Computed values

In-Ga-Zn oxide (amorphous, 1:1:2 metal atomic ratio), Zn atom (bonded to 4 O; 3.35 Å from the defect) at interstitial H (charge -1; as a hydroxyl; nearest metals Zn at 2.5 Å, Ga at 2.5 Å, Zn at 2.6 Å, Ga at 2.7 Å and Zn at 2.8 Å) by DFT (r2SCAN) (remark: not checked against measurements; a learned potential made the glass; metals trap two of the electrons, and in HSE06 such forms are almost never as stable as charge +1; includes a lasting rearrangement of the glass; without the cell's charged background, about 0.2 eV higher per unit of positive charge; with the core hole its sign may differ) -> initial-state contribution to the Zn 1s binding energy shift from the average over Zn atoms in the defect-free film -0.02 eV, Zn 1s binding energy shift in the initial-state approximation, relative to the same atom without the defect -0.02 eV
m-hafnia, S incorporated on the O sublattice next to S incorporated on the O sublattice, most stable configuration of each charge state by DFT (r2SCAN) (remark: not checked against measurements) -> (+2/0) defect level above the top of the valence band 1.72 eV, pressure dependence of the (+2/0) level above E_V, d(E_T − E_V)/dP -1 meV/GPa, pressure coefficient of the depth of the (+2/0) charge transition level below the conduction band edge 6 meV/GPa